Computed values

At the LDA level, La₂Pt₄Al₃Sn (P4̄m2) shows a density of states within about 0.4 eV of the Fermi energy of 0.595 states/eV per atom.